Calculated properties

pair of neutral Be and Bi atoms in vacuum, most stable electronic state found, E = 0 for the dissociated atoms
functional: scalar-relativistic PBE0
remark: not checked against measurements
interaction energy (0.45 Å apart): 779.7 eV
interaction energy (0.5 Å apart): 583.7 eV
interaction energy (0.6 Å apart): 344.6 eV
interaction energy (0.7 Å apart): 208.1 eV